Calculated properties

crystal	symmetry	system	theory	remark	IP [eV]	experiment
W4S3O5	-	neutral vacancy on the S sublattice (V(S)) (site 1 of 2) in a sheet, 36-atom cell	PBEsol0	doubtful	6.06	-
ordered AlP0.5Sb0.5	R3m, rhombohedral	(11-20) face, 10.3 Å film	GGA-PBEsol	-	4.98	-
AlN	Fm-3m	(001) surface, 8.1 Å film	PBEsol+D3	-	5.00	AlN (P63mc): ionisation energy = 9.5 eV (air-exposed epitaxial film, unchanged after sputter and anneal, synchrotron ARUPS)
WSSe	P-3m1, trigonal	nanosheet, 1 layer	optB88-vdW	doubtful	6.01	-
Ga5AlSe3S3	-	nanosheet	HSE03	doubtful	5.91	-
wurtzite CdTe	P63mc	(11-20) surface, 11.5 Å film	optB88-vdW	-	5.51	CdTe (F-43m): ionisation energy = 5.9 eV (photoemission threshold)
PtZrS2Se2	-	substitutional I impurity at the S site (I(S)) (next to 1 Pt and 2 Zr) in a sheet, 12.5% I	HSEsol	doubtful	6.02	-
CdI2-type SnSe2	-	nanosheet, 4 layers	LAK	-	6.23	-
ordered In0.5Ga0.5Se0.5Te0.5	-	nanosheet	HSE06@PBE	doubtful	5.17	-
BiSbSTe2	Cm	(010) surface, 8.4 Å film	GGA-PBEsol	-	4.66	-
NaMgAs	P4/nmm	(001) surface, 14.2 Å film	rev-vdW-DF2	-	3.23	-
ordered Al0.5Ga0.5As	P3m1, trigonal	(11-20) face, 4.0 Å film	PBE+D3(BJ)	-	5.51	-